IrPdSi (Pnma)
functional: r²SCAN
Ir-5d N(EF) per eV per Ir atom: 0.76
Pd-4d N(EF) per eV per Pd atom: 0.37
Si-3p N(EF) per eV per Si atom: 0.26

Y₆Au₂TeSe₃ (C2/m)
functional: r2SCAN+rVV10
Y-4d N(EF) per eV per Y atom: 0.61
Au-5d N(EF) per eV per Au atom: 0.080
Te-5s N(EF) per eV per Te atom: 0.003
Te-5p N(EF) per eV per Te atom: 0.079
Se-4p N(EF) per eV per Se atom: 0.073

La₃MnIn₃Ge₂ (P-62m)
functional: r²SCAN
La-5d N(EF) per eV per La atom: 0.54
La-4f N(EF) per eV per La atom: 0.043
Mn-3d N(EF) per eV per Mn atom: 0.47
In-5s N(EF) per eV per In atom: 0.027
In-5p N(EF) per eV per In atom: 0.13
Ge-4s N(EF) per eV per Ge atom: 0.010

ZrTa₃C₄ (I4/mmm)
functional: r²SCAN
Zr-4d N(EF) per eV per Zr atom: 0.33
Ta-5d N(EF) per eV per Ta atom: 0.43
C-2p N(EF) per eV per C atom: 0.16

Y₃In (I4/mmm)
functional: r²SCAN
Y-4d N(EF) per eV per Y atom: 0.82
In-5s N(EF) per eV per In atom: 0.006
In-5p N(EF) per eV per In atom: 0.14

Y₃ZrIr₈ (R3m)
functional: r²SCAN
Y-4d N(EF) per eV per Y atom: 0.33
Zr-4d N(EF) per eV per Zr atom: 0.53
Ir-5d N(EF) per eV per Ir atom: 0.43

Hf₄CoNi (I422)
functional: r²SCAN
Hf-5d N(EF) per eV per Hf atom: 0.61
Co-3d N(EF) per eV per Co atom: 0.56
Ni-3d N(EF) per eV per Ni atom: 0.34

LaFe2C2 (Fddd)
functional: r²SCAN
La-5d N(EF) per eV per La atom: 0.31
La-4f N(EF) per eV per La atom: 0.054
Fe-3d N(EF) per eV per Fe atom: 0.67
C-2p N(EF) per eV per C atom: 0.11